With ωB97M-V//ωB97X-D3(BJ), we obtain for the gas-phase dissociation In(OiPr)3⁺ → In(OiPr)2⁺ + OiPr (remark: not checked against measurements) a dissociation energy at 0 K of 1.46 eV.
With BEEF-vdW on rev-vdW-DF2 geometries, we obtain for an ordered monolayer of the phosphonic acid C11H25O3P (R-PO(OH)2 → RPO3H* + ½ H2, R = undecyl) on bare Ru(0001) surface (remark: this kind of calculation missed its lab check) an optimal packing density among 3.17, 3.97 and 4.54 (lowest energy per molecule) of 3.97 molecules/nm².
With HSE06 on r2SCAN+rVV10 geometries, we obtain for a 180° ferroelectric domain wall lying in the (31-40) plane of wurtzite MgS (IDB* model, kink interval 3½ cells, step mechanism: kink motion, biaxial strain (in the plane perpendicular to the polarization axis): -3%) (remark: not checked against measurements) an EDW of 107.7 mJ/m² and an areal energy barrier for rigid domain-wall motion by one step of 67.6 mJ/m².
With PBEsol, we obtain for perovskite CaTiO3 with 1 Nb for Ti and 1 N for O in 8 formula units (lowest arrangement found, stress-free, space group P1, pseudocubic axes a ≤ b ≤ c) (remark: not checked against measurements; functionals disagree on how polar it is; includes local shifts around the defects) a mean Ti polar displacement ⟨ua⟩ of 0.029 angstrom, an average Ti polar off-centering along b of 0.038 angstrom and a mean Ti polar displacement along the c axis of 0.067 angstrom.
Calculations on substitutional hafnium (Hf_In) with additional hydrogen near the a-Al2O3/a-In3GaZn2O8 heterointerface (2.4 Å deep in a-In3GaZn2O8, measured from interface 1) with HISS (remark: one site in one model; shallow levels aren't counted) yield a Fermi-level-independent charge state in the band gap of amorphous In3GaZn2O8 of 2 e.
With r2SCAN+rVV10, we obtain for the etch step (*O)3Si(OCH3) + HCl(g) → (*O)3SiCl + CH3OH(g) (HCl replacing OCH3) on hydroxylated (101) face of α-cristobalite (SiO2) bearing 4.9 Q³ silanols per nm² (in-plane cell area of 1.63 nm²) a computed band gap of the thin slab before the reaction step, including surface states of 6.26 eV and a computed electronic gap of the thin product slab (surface states included, no gas-phase products present) of 6.66 eV.
With transition-state theory on optB88-vdW//r2SCAN+rVV10, we obtain for the reaction [C2H5O]* + Ru(tmm)(CO)3 → [C2H5O]Ru(tmm)(CO)2* + CO (Ru(tmm)(CO)3 = tricarbonyl(trimethylenemethane)ruthenium) at a full inhibitor layer of ethanol (bound by EtOH → C2H5O* + ½ H2; 5.9 per nm²), less one molecule per cell, on clean Mo(110) surface (surface cell area 1.54 nm², p = 10 Pa) (remark: not checked against measurements; a lower path may exist; from a constrained structure, not a true saddle; the reference layer relaxed to a lower form; the top may be a constrained point on the way into the layer; with estimated vibrations) a log10(k/s⁻¹) from the adsorbed state at 250 °C of 3.5.
Calculations on MoO2Cl2 adsorbed on a full inhibitor layer of phenol (bound by phenol → C6H5O* + H*; 1.7 per nm²) on amorphous Si3N4 with 4.3×10¹⁴ cm⁻² NH2 and 4.3×10¹⁴ cm⁻² NH (supercell area of 1.16 nm²) with rev-vdW-DF2//r2SCAN+rVV10 (remark: not checked against measurements; one patch of a glass that a learned potential made; the slab has a lower form) yield an adsorption energy of the intact molecule, negative when bound of -1.19 eV.
Calculations on the gas-phase reaction Sn(NMe2)3(OiPr) → Sn(NMe2)2(OiPr) + NMe2 with a collision-limit estimate on ωB97M-V//PBE0-D3(BJ) (remark: not checked against measurements) yield a maximum possible log10 k∞ at 200 °C, k∞ in s⁻¹ of -6.4, a maximum possible log10 k∞ at 300 °C, k∞ in s⁻¹ of -1.7 and a maximum possible log10 k∞ at 400 °C, k∞ in s⁻¹ of 1.5.
With r2SCAN+rVV10, we obtain for ordinary Zn–O bond in the vicinity of the interface of amorphous HfO2 on amorphous InGaZn4O7 (1.9 Å into the amorphous InGaZn4O7 from interface 2, total charge 0, reaction: Zn-O + H2O → Zn-OH + H-O) (remark: one path at one site in one model; not checked against measurements) an initial-state energy relative to the isolated neutral site and gas-phase H2O of -0.84 eV, a transition-state energy relative to the isolated neutral site and gas-phase H2O of 0.00 eV and a final-state energy relative to the isolated neutral site and gas-phase H2O of -0.37 eV.
Calculations on LuGe2 (Cmcm) ((011) top surface, current in that plane and perpendicular to [100], single crystal with fully diffuse surfaces) with r2SCAN + a Boltzmann size-effect model (remark: not checked against measurements; its bulk resistivity comes from a calculation that missed its lab check) yield a resistivity at 295 K for a film thickness of 5 nm of 71.4 micro-ohm cm, a resistivity at 295 K for a film thickness of 10 nm of 57.8 micro-ohm cm and a resistivity at 295 K for a film thickness of 20 nm of 50.8 micro-ohm cm.
With scalar-relativistic PBE0, we obtain for a pair of neutral F and Br atoms in vacuum (lowest electronic state found, relative to the separated-atom limit) (remark: not checked against measurements) an interaction energy at a separation of 0.45 Å of 877.7 eV, an interaction energy at a separation of 0.5 Å of 649.5 eV, an interaction energy at a separation of 0.6 Å of 377.0 eV, an interaction energy at a separation of 0.7 Å of 223.1 eV, an interaction energy at a separation of 0.8 Å of 129.0 eV and an interaction energy at a separation of 0.9 Å of 73.12 eV.
With LAK with a full core hole on r2SCAN geometries, we obtain for an O atom (neighbours Ga at 1.96 Å (which has 5 O), In at 2.04 Å (5 O), In at 2.20 Å (5 O), In at 2.24 Å (6 O)) in non-crystalline In–Ga–Zn oxide with [In]:[Ga]:[Zn] = 3:1:2 (defect-free, quenched sample 4, rearranged to a lower-energy structure, broadened by 1 eV, energy axis aligned to the experimental ZnO peak) (remark: not checked against measurements; a learned potential made the glass) an absolute height of the 1st of 2 peaks in the oxygen K-edge absorption spectrum of 1.00 Mb and an O K-edge absorption cross section at the 2nd of 2 peaks of 0.76 Mb.
With ωB97M-V/C-PCM//B3LYP-D4, we obtain for the aqueous cleavage of the B-N bond of B(OH)2-NHB(NH2)2 (a cluster model of boron nitride) by F⁻ (3 further explicit waters, etchant at 1 mol/L, associative path) (remark: this method missed its lab check) a Gibbs energy ΔG at 25 °C of the third intermediate (an adduct) referenced to infinitely separated reactants of 67.9 kJ mol⁻¹, a relative Gibbs energy of TS4 (B-N bond breaking, 25 °C, separated reactants set to zero) of 78.0 kJ mol⁻¹ and a G_rel of the product complex (25 °C, reference: infinitely separated reactants) of 9.6 kJ mol⁻¹.
Calculations on W(CO)6 adsorbed on bare NiAl(110) (coverage 1.08 per nm², intact) with rev-vdW-DF2 (remark: the same calculation in r2SCAN+rVV10 missed its lab check; at best metastable, as a reacted form is lower in r2SCAN+rVV10) yield an E_slab+ads − E_slab − E_ads,free of -0.65 eV.
With r²SCAN, we obtain for Se_Si in diamond cubic silicon (total magnetic moment 0 μB for q = +2 and 1 μB for q = +1) an offset ΔQ of the potential energy curve minima for charge states +2 and +1 of 0.40 amu^½ Å and a largest atomic displacement between the +2 and +1 charge states of 0.02 angstrom.